First-principles data

triclinic ZnGeO₃ (space group P1̄, triclinic) was studied in r2SCAN+D3(BJ), where its static dielectric constant equals 6.9. Cd4MgS4Se (space group R3m) (+2.4% biaxial strain in the (11-20) plane) was studied in r2SCAN (remark: doubtful), where its static dielectric constant equals 9.0. rhombohedral Li₃MoO₃F₃ (space group R3, rhombohedral) was studied in PBEsol, where its static dielectric constant equals 10.5. CsK3Au2P2 (space group Pm) was studied in r2SCAN (remark: doubtful), where its static dielectric constant equals 13.1. cubic LiTiRhPb (space group F4̄3m, cubic) (under 10 GPa pressure) was studied in PBEsol, where its static dielectric constant equals 31.8. Within PBEsol, AgPN2 (space group I-42d) is found to have a static dielectric constant of 11.5. AgAlSnS4 (space group I-4) (on the lattice of AgAlSnSe4) was studied in PBEsol, where its static dielectric constant equals 9.6. Within PBEsol, tetragonal K₂CaMgP₂ (space group P4̄m2, tetragonal) is found to have a static dielectric constant of 12.6. Within LDA, hexagonal RbSrCO₃F (space group P6̄m2, hexagonal) is found to have a static dielectric constant of 7.5. Within r2SCAN, orthorhombic MgAlInS₄ (space group P222, orthorhombic) is found to have a static dielectric constant of 7.6. tetragonal CuYCl₄ (space group I4̄, tetragonal) was studied in PBEsol (remark: doubtful: it relaxed to a cell whose proportions differ from the given one's by over 8%), where its static dielectric constant equals 5.8. monoclinic Fr₂AgAuS₂ (space group C2/m, monoclinic) was studied in r2SCAN, where its static dielectric constant equals 7.5. orthorhombic ThSeF₂ (space group Pmmn, orthorhombic) was studied in PBEsol, where its static dielectric constant equals 21.0. trigonal Y₂S₃ (space group P3̄m1, trigonal) was studied in PBEsol, where its static dielectric constant equals 20.5. trigonal Be₃Zn₅S₅Se₃ (space group P3m1, trigonal) was studied in r2SCAN, where its static dielectric constant equals 8.7. tetragonal Li₂LaGaO₄ (space group I4̄2m, tetragonal) (using the Li₂LaAlO₄ cell parameters) was studied in PBEsol, where its static dielectric constant equals 13.6.